Computed values

We ran r²SCAN on the neutral point defect $\mathrm{Vac_{Ti}}$ in Ti$_2$Rh$_9$Cu in P4/mmm (supercell of 48 atoms) and found that its average DOS within approximately ±0.4 eV of the Fermi level is 0.950 states/eV per atom. When a (010) thin film of BaAg (ca. 10 Å thick, outermost silver exchanged for gold) is calculated with BEEF-vdW, the average DOS within approximately ±0.2 eV of the Fermi level is 0.694 states/eV per atom. We ran r²SCAN on Sn2Ge8Se3S3Te4 in Amm2 and found that its mean atomic volume is 25 Å³ per atom. When Fe$_2$Pt$_3$Al in Cmmm is calculated with GGA-PBEsol, the average DOS within approximately ±0.4 eV of the Fermi level is 0.696 states/eV per atom, the near-E$_F$ spin polarization is -53.89 % and the largest atomic spin magnetic moment is 2.981 Bohr magnetons. When the neutral point defect $\mathrm{Vac_{Mn}}$ in Ta$_2$MnCo in P4/mmm (32-atom supercell, referenced to the pure elements) is calculated with PET-OMat-S (machine-learned potential), the energy of formation is 1.9 eV. When the (1 0 0) surface plane of ZrPd$_2$Al$_5$ in I4/mmm (6.1-Å-thick slab) is calculated with r²SCAN+D3(BJ)-ATM, the calculated energy band gap is 0.0 eV. When the (1 0 0) surface plane of FePd$_2$Ni$_5$ in I4/mmm (9.1-Å-thick slab) is calculated with EAM (force field), the surface energy per unit area is 1.7 J/m^2. We ran MACE-MPA-0 (machine-learned potential) on the (1 0 0) surface plane of ordered MgSn$_{0.5}$Si$_{0.5}$P$_2$ in I-4 (8.7-Å-thick slab) and found that its surface energy per unit area is 1.0 J/m^2.